Simulation summary

According to PBEsol on HSE06 geometries, the model's 3 O atoms bonded to one Hf and one Si in the amorphous SiO2 on the channel's lower face in a stack of Hf0.5Zr0.5O2/SiO2 on Si(001) (remark: atoms' shifts narrowly missed their lab check; one small model of the interface; includes this model's interface dipole) has a mean O 1s core-electron binding energy (CEBE) shift in the initial-state picture, relative to the mean CEBE inside the amorphous SiO2 atop the channel of -0.64 eV, a lowest initial-state O 1s chemical shift referenced to the average binding energy in the interior of the amorphous SiO2 on the upper channel surface of -0.78 eV and an O 1s initial-state CLS, maximum (ref. mean line inside a-SiO2 on top channel face) of -0.53 eV.

At the r²SCAN level, C on O's site next to interstitial H in monoclinic ZrO2 [P21/c] (charge -1, on the O site with 4 Zr at 2.15 to 2.27 Å, atom: Zr with 6 O at 2.04 to 2.34 Å, 1 C at 2.19 Å and 1 H at 2.22 Å, 2.2 Å from the defect) shows a ground-state q_Bader(Zr) of 2.53 e and a Bader charge difference Δq of Zr (defective minus pristine crystal) of -0.13 e.

According to LAK on r²SCAN geometries, an O atom (bonded to 3 In and 1 Zn; 3.58 Å from the defect) at interstitial H (charge -1; as a hydroxyl; nearest metals In at 2.4 Å, In at 2.7 Å, In at 2.7 Å, In at 2.7 Å and In at 2.8 Å) in In-Zn-O in the amorphous phase (In:Zn at. ratio 5:1) (remark: such values missed their lab check; a learned potential made the glass; it may ionize in a larger cell; metals trap two of the electrons, and in HSE06 such forms are almost never as stable as charge +1) has a C_Q(¹⁷O) of -2.44 MHz.

At the LAK on r²SCAN geometries level, a Zn atom (bonded to 4 O at 1.92 to 1.99 Å) in underdense amorphous InGaZnO4 of density 5.53 g/cm³ (defect-free, quenched sample 1) (remark: such values missed their lab check; a learned potential made the glass) shows a C_Q(⁶⁷Zn) of 26.1 MHz.

According to r²SCAN molecular dynamics, the recoil ejection of NH from the surface of β-Si3N4(0001) with 6.0 Cl and 6.0 NH per nm² (kick along the outward normal to the group NH as a whole, which has 2 N-Si bonds to the surface and whose N lies 1.88 Å below the highest atom, 1.50 nm² cell at 0 K, one trajectory after a recoil of 11.86 eV) has an atomic-sphere magnetic moment of the NH group at t = 4.51 fs of 0.00 μ_B, an atomic-sphere magnetic moment of the NH group at t = 9.86 fs of 0.00 μ_B, an atomic-sphere magnetic moment of the NH group at t = 17.16 fs of 0.37 μ_B, an atomic-sphere magnetic moment of the NH group at t = 27.68 fs of 0.82 μ_B, an atomic-sphere magnetic moment of the NH group at t = 42.75 fs of 0.92 μ_B and an atomic-sphere magnetic moment of the NH group at t = 85.84 fs of 1.23 μ_B.

According to ωB97X-D3(BJ), the transition state of the gas-phase ligand exchange SiF4 + AlCl3 → SiClF3 + AlCl2F (singlet path) has a magnitude of ν_imag of 88 cm^-1 and a total Hirshfeld charge of the reactant 1 fragment of -0.07 e.

According to RPBE//r²SCAN+rVV10, the reaction Li* + F* + CH3OH(g) → Li(OCH3)* + HF(g) at a top Li atom (originally bonded to 5 F) on LiF(100) surface (1.18 nm² cell) (remark: not checked against measurements) has a ΔE of ligand uptake of 1.26 eV.

According to HISS, F interstitial in 10:1:1 (In:Ga:Zn) amorphous In-Ga-Zn oxide (at a site where it rests at charge -1 as a fluoride ion, with F bonded to Zn at 2.05 Å, In at 2.33 Å, In at 2.35 Å, Fermi level at the conduction band minimum, against ½F2) (remark: a learned potential made the glass; not checked against measurements; one site in one model) has an energy of formation for charge state -1 of -3.22 eV.

According to rev-vdW-DF2 on r²SCAN+rVV10 geometries, the reaction P=O + H2O → P(OH)-OH of one molecule with one P=O bond in amorphous Si28B6P4O75 (BPSG, 3 B : 2 P : 14 Si) (at one 1.45 Å bond picked as typical, with the attacked P bonded to O at 1.45, O at 1.56, O at 1.57 and O at 1.61 Å, and the double bond's O to 1 P) (remark: barely checked against measurements; the glass is a bond-switching model; probably about 0.2 eV too low, to judge by coupled cluster on molecules) has an energy of the activated complex relative to the free gas and the bare glass of 0.79 eV and an energy barrier relative to the most stable pre-reaction complex at the bond of 1.36 eV.

According to r²SCAN+rVV10//rev-vdW-DF2, the surface reaction CC(O)O_ads → CO2_ads + C_ads over Ru(10-15) (remark: not checked against measurements) has a ΔE of reaction with adsorbates at infinite separation of 0.00 eV.

At the r²SCAN level, the rock-salt phase of AlN containing 18.8 at.% Ca (cation basis) with a compensating N-site vacancy fraction of 6.25% (stress-free, one quasi-random Al39Ca9N45 cell) (remark: the same calculation in r2SCAN+rVV10 missed its lab check) shows an energy relative to the wurtzite phase of 288.7 meV per formula unit.

At the optB88-vdW//r²SCAN+rVV10 level, the reaction [C8H20NSi]* + HfCp(NMe2)3 → NMe2* + [C8H20NSi]Hf(C5H5)(NMe2)2* (HfCp(NMe2)3 = (cyclopentadienyl)tris(dimethylamido)hafnium) at a full inhibitor layer of butyl(dimethylamino)dimethylsilane (bound by SiMe2(nBu)(NMe2) → SiC8H20N* + ½ H2; 1.3 per nm²), less one molecule per cell, on bare Cu(111) (1.48 nm² cell) (remark: not checked against measurements; from a constrained structure, not a true saddle) shows an ETS − E(separated reactants) of 1.44 eV and an Ea from the adsorbed state of 2.85 eV.

At the ωB97M-V//ωB97X-D3(BJ) level, the gas-phase dissociation GaMeF → GaMe + F (remark: not checked against measurements) shows a bond dissociation energy (BDE) at 0 K of 3.97 eV.

At the transition-state theory on optB88-vdW//r²SCAN+rVV10 level, the reaction SiH2(NEt2)2 → SiH2(NEt2)* + NEt2* (SiH2(NEt2)2 = bis(diethylamino)silane) on bare W(110) surface (1.13 nm² cell, gas at 10 Pa) (remark: r2SCAN+rVV10 missed its lab check on sticking probabilities; crowded by its periodic images; the product can fall back, so it assumes a further step that takes 1 s; with estimated vibrations) shows a log₁₀ of the net reaction rate per surface site (s⁻¹) at 150 °C, side reactions ignored of -2.4, a log₁₀ of the net reaction rate per surface site (s⁻¹) at 250 °C, side reactions ignored of -1.9, a log₁₀ of the net reaction rate per surface site (s⁻¹) at 350 °C, side reactions ignored of -1.6 and a log₁₀ of the net reaction rate per surface site (s⁻¹) at 450 °C, side reactions ignored of -1.4.

According to harmonic transition-state theory on r²SCAN+rVV10//rev-vdW-DF2, the elementary step *PF → *F + *P on the Co/Si-terminated (100) surface of CoSi (remark: the same calculation in rev-vdW-DF2 missed its lab check on barriers; the slab's lower magnetic state isn't used) has a log10 of the forward rate constant in s⁻¹ at 200 °C of 10.2, a log10 of the forward rate constant in s⁻¹ at 300 °C of 10.6, a log10 of the forward rate constant in s⁻¹ at 400 °C of 10.9 and a log10 of the backward rate constant in site⁻¹ s⁻¹ at 300 °C and unit coverages of -0.2.

According to DD-r²SCAN, the Re_Ga defect in wurtzite GaN (net spin 0 μB at charge +4 and 1 μB at charge +3) (remark: an unsure charge correction; such values missed their lab check) has a ΔE_rel at q = +4, initial geometry q = +3 of 0.61 eV, a Huang–Rhys factor on the q = +4 potential energy surface, starting from the q = +3 structure of 12, an effective phonon energy ħΩ in charge state +4, along the +4/+3 configuration coordinate of 45 meV, a ΔE_rel at q = +3, initial geometry q = +4 of 0.64 eV, a Huang–Rhys factor on the q = +3 potential energy surface, starting from the q = +4 structure of 12 and an effective phonon energy ħΩ in charge state +3, along the +4/+3 configuration coordinate of 46 meV.

At the LDA level, rutile-structured TiO2 with 2 aluminum substituted for titanium and 1 missing oxygen atom per 8 formula units (lowest arrangement found, (110) film clamped to the lattice of RuO2, space group Cm, the ideal rutile cell's axes a ≤ b) (remark: the same calculation in PBEsol on the r2SCAN+rVV10 structure missed its lab check) shows a clamped-ion permittivity ε∞,a of 5.74, a high-frequency dielectric constant along b of 5.74 and a high-frequency relative permittivity parallel to the c axis of 6.42.

At the PBE0-D3(BJ) level, the gas-phase reaction W(CO)5(thf) → W(CO)4(thf) + CO (thf: tetrahydrofuran) (remark: this method missed its lab check) shows a bond strength as the dissociation enthalpy at T = 298 K of 169.6 kJ mol⁻¹ and a reaction entropy at 298 K and 1 bar of 148 J/(mol K).

At the r²SCAN-D4//ωB97X-D3(BJ) level, gaseous TiCp(NH2) (name: amido(cyclopentadienyl)titanium) (remark: the singlet is spin-contaminated, so the true gap is probably about twice this) shows a triplet-to-singlet electronic energy change of 0.33 eV.

According to binary-encounter-Bethe (BEB) theory on Hartree-Fock orbitals with an ωB97M-V threshold, gaseous Ga(NH2)2 (name: diamidogallium) (remark: not checked against measurements) has a total electron-impact ionization cross section at 50 eV of 7.66 Å², a total electron-impact ionization cross section at 70 eV of 8.15 Å², a total electron-impact ionization cross section at 100 eV of 8.01 Å², a total electron-impact ionization cross section at 200 eV of 6.59 Å², a total electron-impact ionization cross section at 500 eV of 4.11 Å² and a total electron-impact ionization cross section at 1000 eV of 2.59 Å².

According to HSE06 on r²SCAN geometries, an H atom (neighbours Zn at 1.65 Å (which has 3 O), Zn at 1.89 Å (4 O); nearest O at 2.54 and 2.69 Å) at interstitial H (charge -1; as H on metal; nearest metals Zn at 1.7 Å, Zn at 1.9 Å, Ga at 2.4 Å, Ga at 3.2 Å and Zn at 3.3 Å) in Ga-Zn-O in the amorphous phase (Ga:Zn at. ratio 1:1) (remark: such values missed their lab check, which had only other elements; a learned potential made the glass; usually not the lowest form at this charge) has a ²H quadrupolar coupling constant (C_Q) of 0.048 MHz and an asymmetry parameter of the nuclear quadrupole interaction of 0.47.

At the r²SCAN level, a Si vacancy near the interface of SiO2 on Si(001) under 1.5% biaxial compression (7.7 Å into the Si from interface 1, at a site bonded to 4 Si, Fermi level at the VBM of Si, against Si) (remark: one site in one model; not checked against measurements) shows a formation energy for a defect charge of +2 of 4.16 eV, a formation energy for a defect charge of +1 of 3.74 eV, a formation energy for a defect charge of 0 of 3.56 eV, a formation energy for a defect charge of -1 of 3.94 eV and a formation energy for a defect charge of -2 of 4.58 eV.

According to ωB97M-V//PBE0-D3(BJ), the gas-phase reaction Zr(NMe2)3(OtBu) → Zr(NMe2)3(OH) + Me2C=CH2 (remark: not checked against measurements) has a molar enthalpy of reaction, Δ_rH_m, at 298 K of 73.4 kJ mol⁻¹, a free energy change ΔG for the reaction at 298 K, 1 bar of 12 kJ mol⁻¹, a free energy change ΔG for the reaction at 500 K, 1 bar of -32 kJ mol⁻¹ and a free energy change ΔG for the reaction at 700 K, 1 bar of -77 kJ mol⁻¹.

At the r²SCAN level, wurtzite AlN co-doped with Mg (16.7% of cation sites) and Ta (8.33% of cation sites) ((0001) film at 0% biaxial strain, one quasi-random Al36Mg8Ta4N48 cell, uniform polarization reversal through the layered hexagonal structure) (remark: the same calculation in r2SCAN+rVV10 missed its lab check; real films switch at far lower fields) shows an ideal coercive field from the steepest point of the switching energy profile, forward of 30.8 MV/cm and a backward-switching intrinsic Ec, from the steepest gradient of the energy–polarization path of 29.2 MV/cm.